Calculated properties

Q: What does HSE06 on r2SCAN geometries give for a Ga atom (bonded to 4 O; 3.53 Å from the defect) at interstitial H (charge +1; as a hydroxyl; nearest metals Ga at 2.5 Å, In at 2.8 Å, In at 2.9 Å, In at 3.0 Å and In at 3.0 Å) in InGaZnO4 (amorphous, low density, 4.75 g/cm³) (remark: such values missed their lab check; a learned potential made the glass; includes a lasting rearrangement of the glass)?
A: The ⁷¹Ga quadrupole coupling C_Q (eQV_zz/h) is 26.5 MHz.